HSE gives AlInSb₂ [No. 115] a calculated smallest direct gap of 1.225 eV.
HSEsol predicts that YScAl2N4 [P2/m] has a calculated smallest direct gap of 1.686 eV.